First-principles data

| formula | method | remark | reaction energy without zero-point or thermal corrections [eV] | reaction free energy ΔG(T = 200 °C, pi = 1 bar for each gas) [eV] | reaction free energy ΔG(T = 300 °C, pi = 1 bar for each gas) [eV] | reaction free energy ΔG(T = 400 °C, pi = 1 bar for each gas) [eV] |
|---|---|---|---|---|---|---|
| the reaction MoCp(CO)2(NO)(g) + 5 H2O2(g) → Mo(s) + 6 CO2(g) + CO(g) + 15/2 H2(g) + 1/2 N2(g) | RPBE//rev-vdW-DF2 | this method missed its lab check, putting depositions too far uphill | -14.31 | -20.91 | -21.97 | -23.04 |